DFT results

DFT-r2SCAN run on double perovskite Ba2MgTeO6 finished: average on-site force constant of Ba = 130 N/m, average on-site force constant of Mg = 116 N/m, average on-site force constant of Te = 729 N/m, average on-site force constant of O = 187 N/m
r2SCAN+rVV10 run on KNdSiS4 (P21, #4) finished: average on-site force constant of K = 26 N/m, average on-site force constant of Nd = 130 N/m, average on-site force constant of Si = 325 N/m, average on-site force constant of S = 140 N/m
DFT-r2SCAN run on beta-magnesium sulphate finished: average on-site force constant of Mg = 150 N/m, average on-site force constant of S = 1294 N/m, average on-site force constant of O = 390 N/m
r2SCAN+U run on PbMn2SnO8 (Cmmm) finished: average on-site force constant of Pb = 381 N/m, average on-site force constant of Mn = 373 N/m, average on-site force constant of Sn = 412 N/m, average on-site force constant of O = 222 N/m
r2SCAN+rVV10 run on ReTe2Cl12 (P-1) finished: average on-site force constant of Re = 305 N/m, average on-site force constant of Te = 229 N/m, average on-site force constant of Cl = 86 N/m
r2SCAN+rVV10 run on Cs4U(SCN)8 (P4/n) finished: average on-site force constant of Cs = 25 N/m, average on-site force constant of U = 280 N/m, average on-site force constant of C = 750 N/m, average on-site force constant of N = 589 N/m, average on-site force constant of S = 225 N/m
DFT-r2SCAN run on NaGeSbO5 (C2/c, #15) finished: average on-site force constant of Na = 52 N/m, average on-site force constant of Ge = 582 N/m, average on-site force constant of Sb = 607 N/m, average on-site force constant of O = 267 N/m
DFT-r2SCAN run on KSn4(PO4)3 (R3c, #161) finished: average on-site force constant of K = 49 N/m, average on-site force constant of Sn = 191 N/m, average on-site force constant of P = 981 N/m, average on-site force constant of O = 324 N/m
DFT-r2SCAN run on yttrium silver chromium oxide (YAgCr2O8) (I-4, #82) finished: average on-site force constant of Ag = 55 N/m, average on-site force constant of Y = 144 N/m, average on-site force constant of Cr = 907 N/m, average on-site force constant of O = 247 N/m
DFT-r2SCAN run on CuCo4GaSe8 (F-43m) finished: average on-site force constant of Cu = 70 N/m, average on-site force constant of Co = 223 N/m, average on-site force constant of Ga = 145 N/m, average on-site force constant of Se = 170 N/m
DFT-r2SCAN run on barium zinc silicide (BaZnSi) (P63/mmc, #194) finished: average on-site force constant of Ba = 55 N/m, average on-site force constant of Zn = 75 N/m, average on-site force constant of Si = 88 N/m
r2SCAN+rVV10 run on Rb4CdCl6 (R-3c) finished: average on-site force constant of Rb = 34 N/m, average on-site force constant of Cd = 87 N/m, average on-site force constant of Cl = 45 N/m
DFT-r2SCAN run on AgSc(CO3)2 (C2/c, #15) finished: average on-site force constant of Ag = 69 N/m, average on-site force constant of Sc = 214 N/m, average on-site force constant of C = 888 N/m, average on-site force constant of O = 406 N/m
DFT-r2SCAN run on Sr2TmSbO6 (P21/c, #14) finished: average on-site force constant of Sr = 105 N/m, average on-site force constant of Tm = 289 N/m, average on-site force constant of Sb = 602 N/m, average on-site force constant of O = 190 N/m
r2SCAN+U run on silver cobalt rhodium fluoride (AgCoRhF6) (P312, #149) finished: average on-site force constant of Ag = 59 N/m, average on-site force constant of Co = 196 N/m, average on-site force constant of Rh = 582 N/m, average on-site force constant of F = 130 N/m
DFT-r2SCAN run on CaAlH5 (calcium aluminum pentahydride) (P21/c, #14) finished: average on-site force constant of Ca = 89 N/m, average on-site force constant of Al = 245 N/m, average on-site force constant of H = 76 N/m
DFT-r2SCAN run on Al2SiO (I-42d, #122) finished: average on-site force constant of Al = 159 N/m, average on-site force constant of Si = 186 N/m, average on-site force constant of O = 137 N/m
DFT-r2SCAN run on calcium manganese phosphide (Ca5MnP4) (Cm, #8) finished: average on-site force constant of Ca = 83 N/m, average on-site force constant of Mn = 97 N/m, average on-site force constant of P = 99 N/m
r2SCAN+rVV10 run on zinc beryllium telluride (ZnBeTe2) (I-42d, #122) finished: average on-site force constant of Zn = 94 N/m, average on-site force constant of Be = 100 N/m, average on-site force constant of Te = 137 N/m
DFT-r2SCAN run on cubic perovskite rubidium magnesium fluoride finished: average on-site force constant of Rb = 73 N/m, average on-site force constant of Mg = 166 N/m, average on-site force constant of F = 92 N/m
DFT-r2SCAN run on ordered Hf0.25Zr0.75C (Pm-3m, #221) finished: average on-site force constant of Hf = 265 N/m, average on-site force constant of Zr = 283 N/m, average on-site force constant of C = 207 N/m
DFT-r2SCAN run on YSF (yttrium sulfide fluoride) (Pnma, #62) finished: average on-site force constant of Y = 171 N/m, average on-site force constant of S = 111 N/m, average on-site force constant of F = 109 N/m
r2SCAN+U run on BaCoTeO6 (C2) finished: average on-site force constant of Ba = 87 N/m, average on-site force constant of Co = 478 N/m, average on-site force constant of Te = 694 N/m, average on-site force constant of O = 230 N/m
DFT-r2SCAN run on gadolinium copper antimonide (Gd3Cu3Sb4) (I-43d, #220) finished: average on-site force constant of Gd = 94 N/m, average on-site force constant of Cu = 90 N/m, average on-site force constant of Sb = 118 N/m
r2SCAN+rVV10 run on RbSH (P21/m) finished: average on-site force constant of Rb = 30 N/m, average on-site force constant of H = 139 N/m, average on-site force constant of S = 161 N/m
r2SCAN+rVV10 run on ordered MgTe0.75Se0.25 (R3m, #160) finished: average on-site force constant of Mg = 85 N/m, average on-site force constant of Te = 99 N/m, average on-site force constant of Se = 90 N/m
DFT-r2SCAN run on Bi2MgTiO6 (bismuth magnesium titanate) (P1, #1) finished: average on-site force constant of Bi = 201 N/m, average on-site force constant of Mg = 192 N/m, average on-site force constant of Ti = 440 N/m, average on-site force constant of O = 183 N/m
DFT-r2SCAN run on Ga8As7N (F-43m, #216) finished: average on-site force constant of Ga = 155 N/m, average on-site force constant of As = 187 N/m, average on-site force constant of N = 134 N/m
r2SCAN+rVV10 run on indium rhodium fluoride (InRhF6) (C2/m, #12) finished: average on-site force constant of In = 318 N/m, average on-site force constant of Rh = 602 N/m, average on-site force constant of F = 153 N/m
DFT-r2SCAN run on platinum aluminum chromium oxide (PtAlCrO6) (P42nm, #102) finished: average on-site force constant of Pt = 744 N/m, average on-site force constant of Al = 265 N/m, average on-site force constant of Cr = 363 N/m, average on-site force constant of O = 269 N/m
DFT-r2SCAN run on P2Te2O9 (Cc, #9) finished: average on-site force constant of P = 960 N/m, average on-site force constant of Te = 355 N/m, average on-site force constant of O = 308 N/m
r2SCAN+rVV10 run on ZrP2Se6 (R3, #146) finished: average on-site force constant of Zr = 180 N/m, average on-site force constant of P = 295 N/m, average on-site force constant of Se = 123 N/m